Computed values

r2SCAN run on GaNTiV in P63mc, no. 186 finished: total magnetic moment per atom = 0.00 μB per atom
r2SCAN run on B2Fe5 in C2/c, no. 15 finished: total magnetic moment per atom = 1.66 μB per atom
r2SCAN run on AlMnZr in Amm2, no. 38 (remark: the magnetic order is undecided) finished: total magnetic moment per atom = 0.38 μB per atom
r²SCAN+rVV10 run on Ga2SbP in P-4m2 finished: total magnetic moment per atom = 0.00 μB per atom
r2SCAN run on C15 HfW2 finished: total magnetic moment per atom = 0.00 μB per atom
r2SCAN run on CdCr2S3Se in Imm2, no. 44 finished: total magnetic moment per atom = 0.86 μB per atom
r2SCAN run on Ga2Pd3Sr3 in Pnma, no. 62 finished: total magnetic moment per atom = 0.00 μB per atom
revTPSS run on Mn3Ni in I4/mmm, no. 139 finished: total magnetic moment per atom = 0.00 μB per atom
r²SCAN+rVV10 run on BrO2RaSb in Cmcm, no. 63 finished: total magnetic moment per atom = 0.00 μB per atom
r2SCAN run on MnFePd6 in P4/mmm finished: total magnetic moment per atom = 1.16 μB per atom
r2SCAN run on CeFe2H6 in Cmmm, no. 65 (remark: the magnetic order is undecided) finished: total magnetic moment per atom = 0.64 μB per atom
r2SCAN run on rock-salt LaTe finished: total magnetic moment per atom = 0.00 μB per atom
r2SCAN run on Pd3S8 in P-1, no. 2 finished: total magnetic moment per atom = 0.00 μB per atom
revTPSS run on B1 CTi finished: total magnetic moment per atom = 0.00 μB per atom
r2SCAN run on L12 InPt3 in Pm-3m, no. 221 finished: total magnetic moment per atom = 0.00 μB per atom
r2SCAN run on Li2Cd3O4 in R-3m finished: total magnetic moment per atom = 0.00 μB per atom
r2SCAN run on Ca2Ga7Ge in P-4m2, no. 115 finished: total magnetic moment per atom = 0.00 μB per atom
r²SCAN+rVV10 run on AlCdCuTe3 in Cm, no. 8 finished: total magnetic moment per atom = 0.00 μB per atom
r2SCAN run on Al8Fe3 in C2/c, no. 15 finished: total magnetic moment per atom = 0.00 μB per atom
r2SCAN run on GaSr4Zn3 in Pmm2, no. 25 finished: total magnetic moment per atom = 0.09 μB per atom
r²SCAN+U run on FeO8RbTi3 in Cm, no. 8 finished: total magnetic moment per atom = 0.00 μB per atom
PBEsol run on Ag3SiSr in P4/nmm, no. 129 finished: total magnetic moment per atom = 0.00 μB per atom
r2SCAN run on Ag2HgS3SeSn in Cm, no. 8 finished: total magnetic moment per atom = 0.00 μB per atom
r2SCAN run on cubic BaO3Zr in Pm-3m, no. 221 finished: total magnetic moment per atom = 0.00 μB per atom